DFT results

O vacancy near the SiO2/Si3N4 interface, 5.2 Å deep in the a-SiO2 layer measured from interface 2, bonded to 2 Si
functional: hybrid DFT (HSE06)
remark: one site in one model; a metastable level; not converged with the cell's size; this method missed its lab check
Et − Ev (+2/+1), a-Si3N4: 1.16 eV
(+2/+1) charge transition level below the CBM of amorphous Si3N4: 3.28 eV
Et − Ev (+2/+1), a-SiO2: 3.52 eV
(+2/+1) charge transition level below the CBM of amorphous SiO2: 3.95 eV